compound	system	method	average Bader charge of Hf [e]	average Bader charge of Zr [e]	average Bader charge of O [e]
antipolar orthorhombic Pbca Hf<sub>0.5</sub>Zr<sub>0.5</sub>O<sub>2</sub>	lattice-matched to the polar phase's (011) plane under -3% biaxial strain, own minimum-energy orientation, cation disorder from a single Hf<sub>16</sub>Zr<sub>16</sub>O<sub>64</sub> SQS	r²SCAN+rVV10	2.72	2.69	-1.35